Computed values

Compound & Symmetry & Method & Density [g/cm³] & Energy above competing phases [meV/atom] & Cohesive energy [eV/atom] & States at Fermi level [per eV per atom] \\
\hline
Pd$_3$PtSe$_4$ & P4$_2$/m & r²SCAN & 8.57 & 1 & 3.90 & 0.04 \\